Simulation summary

Task: estimate the r²SCAN result for Mn substituting for Fe in Fe2TlS2 in I4/mmm (1 in 10).
Answer: substitution energy -0.23 eV

Q: What does r²SCAN give for Sb substituting for P (site 5 of 6) in ordered Ta0.25Nb0.75As0.25P0.75 in Cm (1 in every 12 substituted)?
A: The substitution energy is 2.58 eV.

Task: estimate the PET-MAD-S 1.6 (machine-learned potential) result for Sn substituting for In in InS2Y4 in P21/m (1 in every 4 substituted).
Answer: substitution energy -0.48 eV

Task: estimate the GGA-PBEsol result for In substituting for Cd in cubic CdF3Rb in Pm-3m (1 in every 7 substituted).
Answer: substitution energy 0.09 eV